{"formula": "SiGe(0001) surface", "sg": "R-3m", "case": "12.9 Å slab, dangling bonds saturated with H", "xc": "LDA", "surface formation energy with respect to the bulk and H2 molecules [J/m^2]": 0.157}
{"formula": "Ge2Si(001) surface", "sg": "Cmcm", "case": "16.4 Å slab, dangling bonds saturated with H", "xc": "PET-OMat-S (machine-learned potential)", "surface formation energy with respect to the bulk and H2 molecules [J/m^2]": 0.160}
{"formula": "3C-silicon carbide(110) surface", "sg": "F-43m", "case": "6.2 Å slab, dangling bonds saturated with H", "xc": "GGA-PBE", "surface formation energy with respect to the bulk and H2 molecules [J/m^2]": -0.082}
{"formula": "bct C", "sg": "I4/mmm", "case": "(101) surface, 8.6 Å film, hydrogen-capped", "xc": "r²SCAN+D4", "remark": "doubtful: it includes the strain energy of another functional's geometry", "surface formation energy with respect to the bulk and H2 molecules [J/m^2]": -0.476}